Computed values

compound & symmetry & case & functional & remark & result \\
\hline
surface reaction AlBr2Cl* → AlBrCl* + Br* on the Al-terminated γ-TiAl(110) surface & - & - & rev-vdW-DF2 & this method missed its lab check & activation energy from the adsorbed reactant 0.11 eV; transition-state energy relative to the gas-phase reactant -1.98 eV \\
Al & Fm-3m & Ru_Al-H_i pair, periodic simulation cell of 108 sites & PBEsol on rescaled r2SCAN geometries & not checked against measurements; takes r2SCAN's k-mesh correction, which is too large for this functional & binding energy of the lowest-energy configuration found (positive = attractive) 0.059 eV \\
SiH(CH3)3(a) → SiH(CH3)2(a) + CH3(a) on silicon-precovered ruthenium (0001) at 11.8 Si nm⁻² & - & surface cell area 1.02 nm² & harmonic transition-state theory on rev-vdW-DF2 & this method missed its lab check on clean surfaces' barriers; the barrier may be too high, as the path starts above the reactants' lowest state; counts from the reactant's rearranged layer; the top may be too high, as its layer is in a higher form than the reactant's; may be too fast, as any rise to the separated fragments isn't counted & log10 of the reactive uptake coefficient per gas-surface collision at T = 300 °C -11.4 \\
Rh substituting for W in free-standing monolayer 2H-WSe2 & - & - & HSE06 & such values missed their lab check & (2+/+) charge transition level above the VBM -0.33 eV; (2+/+) charge transition level below the CBM 2.41 eV; ε(+2/+1) vs. vacuum -5.81 eV; (+/0) charge transition level above the VBM 0.61 eV; donor ionization energy (+/0) 1.46 eV; ε(+1/0) vs. vacuum -4.86 eV \\
reaction Cu(cyclo[CCH2CH2CHCHCH2CH2CH])* → Cu* + cyclo[CCH2CH2CHCHCH2CH2CH]* on Al-terminated θ-CuAl2(001) & - & - & harmonic transition-state theory on rev-vdW-DF2 & this method missed its lab check on barriers; the surface itself rearranges; the saddle has no imaginary mode on a rigid slab & log10 k_fwd (s⁻¹) at 200 °C 8.4; log10 k_fwd (s⁻¹) at 300 °C 9.2; log10 k_fwd (s⁻¹) at 400 °C 9.8; log10 of the reverse rate coefficient in s⁻¹ per surface site at 300 °C, for unit coverages of the reacting species 8.6 \\
aqueous Si(OH)3-GeH3 + F⁻ reaction (Si–Ge cleavage, SiGe cluster model) & - & 3 additional explicit H₂O, etchant at 1 mol L⁻¹, associative reaction path & PBE0-D3(BJ)/SMD//B3LYP-D4 & this method missed its lab check & G_rel of the reactant complex (RC) at 25 °C, with the infinitely separated reactants set to zero 9.3 kJ/mol; Gibbs free energy of the first transition state (Si-F bond formation) relative to the separated reactants at 25 °C 41.1 kJ/mol; ΔG of the first intermediate (adduct) vs. separated reactants at 25 °C 32.3 kJ/mol; Gibbs free energy of TS2 (Si–Ge bond cleavage) relative to the separated reactants at 25 °C 34.5 kJ/mol; Gibbs free energy of the second intermediate (bond cleaved, new group on the central atom) relative to the separated reactants at 25 °C 1.7 kJ/mol; ΔG‡ for H transfer via TS3 measured from the separated reactants at 25 °C 13.8 kJ/mol \\
In-doped Ge (Fd-3m, 8.1×10²⁰ cm⁻³, 1.85 at.% substitutional In) & - & periodic charge-neutral doping, pristine r2SCAN lattice constants, SOC not included, using the L-valley conduction band edge & HSE06 on r2SCAN geometries & this method missed its lab check; the band edge that is followed isn't the host's outermost in this method & calculated change in Eg on adding as many holes to the undoped host in jellium -0.022 eV \\
the gas-phase dissociative ionization e⁻ + POCl3 → POCl2 + Cl⁺ + 2 e⁻ & - & - & ωB97M-V//ωB97X-D3(BJ) & not checked against measurements & 0 K thermochemical threshold energy 16.70 eV \\
adsorbed MoO2Br2 on Mo(111) & - & - & detailed balance with unit sticking on rev-vdW-DF2 & this method missed its lab check on binding energies & log10(k_des/s⁻¹) at 200 °C -49.7; log10(k_des/s⁻¹) at 300 °C -37.8; log10(k_des/s⁻¹) at 400 °C -29.6 \\
SiH4 adsorbed on chlorinated rutile TiO2(110), with 2.6 terminal Cl and 2.6 bridging Cl per nm² & - & coverage 0.87 per nm², intact & RPBE-D3//r2SCAN+rVV10 & not checked against measurements; depends on the slab's thickness; at best metastable, as a reacted form is lower in r2SCAN+rVV10 & E_slab+ads − E_slab − E_ads,free -0.52 eV \\
NiO (100) surface, no adsorbates & - & ligand transfer O* + SOCl2 → O-SOCl* + Cl*, which hands Cl to a top Ni atom (originally bonded to 5 O), 1.38 nm² surface cell & RPBE//r2SCAN+rVV10 & not checked against measurements; a surface atom is also pulled from its site & adsorption energy of the reactant in the initial state, negative when bound -0.69 eV \\
m-HfO2 & - & aluminum-fluorine pair (Al_{Hf}–F_{O}), charge +1, spin 1/2, on the O site with 3 Hf at a mean 2.08 Å, about C1 symmetry, nucleus: Al with 5 O at 1.84 to 2.00 Å, part of the defect, 2.91 Å from the atom with the most spin & DD-PBE0 on HSE06 geometries & a lower, rearranged state exists; the isotropic part lacks core polarization & isotropic hyperfine parameter a for ²⁷Al -4.94 MHz; b(²⁷Al) = (A∥ − A_iso)/2 0.43 MHz \\
In-Ga-Zn oxide (amorphous, 4:2:3 metal atomic ratio) & - & O atom (bonded to 1 In, 1 Ga and 1 Zn; 3.74 Å from the defect) at an O vacancy (charge +2; the missing O was bonded to 2 In, 1 Ga and 1 Zn; nearest metals Zn at 1.8 Å, Ga at 2.5 Å, In at 2.6 Å, In at 2.7 Å and Zn at 3.5 Å) & LAK on r2SCAN geometries & such values missed their lab check; a learned potential made the glass; the structure isn't a minimum in HSE06 & ¹⁷O quadrupole coupling constant (C_Q) 4.75 MHz \\
Ge dangling bond, two Ge and one Si backbonds, near the SiO2/Si0.25Ge0.75(001) interface with relaxed Si0.25Ge0.75 & - & 0.5 Å into the Si0.25Ge0.75 from interface 2, total charge 0, reaction: Ge• + H2 → Ge-H + H & HISS & one path at one site in one model; the released atom ends up bonded, not free; more than one step, with one saddle converged; the same calculation in HSE06 missed its lab check & energy barrier from the initial state to the transition state 1.35 eV \\
low-cristobalite SiO2(101) carrying 4.9 single silanol (≡Si–OH) sites per nm² & - & etch step (*O)3Si(CH3) + HF(g) → (*O)2SiF(CH3) + *OH (HF breaking the Si-O back bond), 1.63 nm² surface cell & RPBE//r2SCAN+rVV10 & r2SCAN+rVV10 missed its lab check on barriers & intrinsic activation barrier (referenced to the adsorbed reactants) 1.66 eV; ETS (relative to separated reactants) 1.34 eV; reverse barrier height 0.14 eV \\
oxygen vacancy (V_O) close to the interface between amorphous HfO2 and amorphous InGa3Zn2O8 & - & 4.0 Å deep in a-InGa3Zn2O8 from interface 2, bonded to 1 Ga and 3 In, for EF at the valence band edge of a-InGa3Zn2O8 and O2 molecules as the reservoir & r²SCAN & one site in one model; includes a wider rearrangement of the stack; not converged with the cell's size; a lower structure may be missing; not checked against measurements & formation energy for a defect charge of +2 -0.88 eV \\